Computed values

h-boron nitride, C substitutional on N complexed with interstitial H, at the measured lattice, charge -1, spin 1/2, about C3v symmetry, nucleus: B with 3 N at 1.48 Å and 1 H at 1.55 Å, 1.55 Å from the atom with the most spin by r2SCAN on HSE06 geometries (remark: this charge is never the stable one) => boron-11 quadrupole coupling constant (QCC) 1.32 MHz, Voronoi spin population of the atom 0.188 electrons